Calculated properties

compound  system  theory  remark  result
amorphous Al₂O₃ surface bearing 7.2 OH groups per nm²  reaction C2F3O2* + H2 → CF3COOH + H* at a full inhibitor layer of CF3COOH (bound by CF3COOH + OH* → C2O2F3* + H2O; 3.6 per nm²), surface cell area 1.11 nm², p = 10 Pa  transition-state theory on rev-vdW-DF2//r2SCAN+rVV10  r2SCAN+rVV10 missed its lab check on layers' densities and losses; one patch of a glass that a learned potential made; the loss may only thin the layer; the slab has a lower form  log₁₀ of the net reaction rate per surface site (s⁻¹) at 150 °C, side reactions ignored -20.1; log₁₀ of the net reaction rate per surface site (s⁻¹) at 250 °C, side reactions ignored -15.7; log₁₀ of the net reaction rate per surface site (s⁻¹) at 350 °C, side reactions ignored -12.8; log₁₀ of the net reaction rate per surface site (s⁻¹) at 450 °C, side reactions ignored -10.6
amorphous SiO₂ surface bearing 4.1 OH groups per nm²  reaction O-H* + Ru(tmm)(CO)3 → O-Ru(CO)3(tmm·H)* (Ru(tmm)(CO)3 = tricarbonyl(trimethylenemethane)ruthenium) at a full inhibitor layer of benzotriazole (bound by benzotriazole + OH* → C6H4N3* + H2O; 2.1 per nm²), less one molecule per cell,, surface cell area 1.45 nm², p = 10 Pa  transition-state theory on optB88-vdW//r2SCAN+rVV10  not checked against measurements; a lower path may exist; one patch of a glass that a learned potential made; the product can fall back, so it assumes a further step that takes 1 s; the reference layer relaxed to a lower form; the slab has a lower form; with estimated vibrations  log₁₀ of the net reaction rate per surface site (s⁻¹) at 150 °C, side reactions ignored -8.1; log₁₀ of the net reaction rate per surface site (s⁻¹) at 250 °C, side reactions ignored -6.9; log₁₀ of the net reaction rate per surface site (s⁻¹) at 350 °C, side reactions ignored -7.6
bare TiN(100)  reaction HfCl4 → HfCl3* + Cl* at a full inhibitor layer of butanethiol (bound by BuSH → C4H9S* + ½ H2; 5.6 per nm²), 1.78 nm² cell, gas at 10 Pa  transition-state theory on r2SCAN+rVV10  not checked against measurements; from a constrained structure, not a true saddle; other bonds change too; the inhibitors move aside, over an unknown barrier; the reference layer relaxed to a lower form; the top may be a constrained point on the way into the layer; with estimated vibrations  log₁₀ of the net reaction rate per surface site (s⁻¹) at 150 °C, side reactions ignored -27.4; log₁₀ of the net reaction rate per surface site (s⁻¹) at 250 °C, side reactions ignored -22.4; log₁₀ of the net reaction rate per surface site (s⁻¹) at 350 °C, side reactions ignored -19.0
bare Ru(0001) slab  reaction [C5H14NSi]* + Ru(acac)2(CO)2 → acac* + [C5H14NSi]Ru(acac)(CO)2* (Ru(acac)2(CO)2 = bis(acetylacetonato)dicarbonylruthenium) at a full inhibitor layer of (dimethylamino)trimethylsilane (bound by SiMe3(NMe2) → SiC5H14N* + ½ H2; 1.9 per nm²), surface cell area 1.57 nm², p = 10 Pa  transition-state theory on rev-vdW-DF2//r2SCAN+rVV10  not checked against measurements; from a constrained structure, not a true saddle; the final products' energy is unknown; with estimated vibrations  log₁₀ of the net reaction rate per surface site (s⁻¹) at 150 °C, side reactions ignored -45.8; log₁₀ of the net reaction rate per surface site (s⁻¹) at 250 °C, side reactions ignored -37.8; log₁₀ of the net reaction rate per surface site (s⁻¹) at 350 °C, side reactions ignored -32.2
bare W(110) slab  reaction SiMe2Cl2 → SiC2H6* + Cl* + Cl* (SiMe2Cl2 = dichlorodimethylsilane), surface cell area 1.13 nm², p = 10 Pa  transition-state theory on rev-vdW-DF2//r2SCAN+rVV10  this method missed its lab check on sticking probabilities; with estimated vibrations  log₁₀ of the net reaction rate per surface site (s⁻¹) at 150 °C, side reactions ignored 2.7; log₁₀ of the net reaction rate per surface site (s⁻¹) at 250 °C, side reactions ignored 2.2; log₁₀ of the net reaction rate per surface site (s⁻¹) at 350 °C, side reactions ignored 1.8; log₁₀ of the net reaction rate per surface site (s⁻¹) at 450 °C, side reactions ignored 1.6
OH- and NH-terminated β-Si₃N₄(0001) (6.0 OH/nm², 6.0 NH/nm²)  reaction OH* + Hacac → acac* + H2O (Hacac = acetylacetone (enol)), surface cell area 1.50 nm², p = 10 Pa  transition-state theory on rev-vdW-DF2//r2SCAN+rVV10  this method missed its lab check on sticking probabilities; the slab has a lower form  log₁₀ of the net reaction rate per surface site (s⁻¹) at 150 °C, side reactions ignored -18.3; log₁₀ of the net reaction rate per surface site (s⁻¹) at 250 °C, side reactions ignored -15.1; log₁₀ of the net reaction rate per surface site (s⁻¹) at 350 °C, side reactions ignored -12.9; log₁₀ of the net reaction rate per surface site (s⁻¹) at 450 °C, side reactions ignored -11.2
amorphous HfO2 with 6.7 OH per nm²  reaction O-H* + SiMe2(nBu)(NMe2) → O-SiMe2(nBu)* + HNMe2 (SiMe2(nBu)(NMe2) = butyl(dimethylamino)dimethylsilane), 1.19 nm² cell, gas at 10 Pa  transition-state theory on ωB97M-V//r2SCAN+rVV10  r2SCAN+rVV10 missed its lab check on sticking probabilities; crowded by its periodic images; one patch of a glass that a learned potential made  log₁₀ of the net reaction rate per surface site (s⁻¹) at 150 °C, side reactions ignored -3.4; log₁₀ of the net reaction rate per surface site (s⁻¹) at 250 °C, side reactions ignored -2.4; log₁₀ of the net reaction rate per surface site (s⁻¹) at 350 °C, side reactions ignored -2.7; log₁₀ of the net reaction rate per surface site (s⁻¹) at 450 °C, side reactions ignored -2.9
bare Cu(111) slab  reaction RuO4 → RuO4* (between the inhibitors) at a full inhibitor layer of butylphosphonic acid (bound by BuPO3H2 → PC4H10O3* + ½ H2; 5.4 per nm²), less one molecule per cell,, surface cell area 1.48 nm², p = 10 Pa  transition-state theory on optB88-vdW//r2SCAN+rVV10  not checked against measurements; from a constrained structure, not a true saddle; the adsorbed precursor is ionized, so this holds only at about one per cell; the inhibitors move aside, over an unknown barrier; the reference layer relaxed to a lower form; the top may be a constrained point on the way into the layer; with estimated vibrations  log₁₀ of the net reaction rate per surface site (s⁻¹) at 150 °C, side reactions ignored -0.5; log₁₀ of the net reaction rate per surface site (s⁻¹) at 250 °C, side reactions ignored -1.6; log₁₀ of the net reaction rate per surface site (s⁻¹) at 350 °C, side reactions ignored -3.3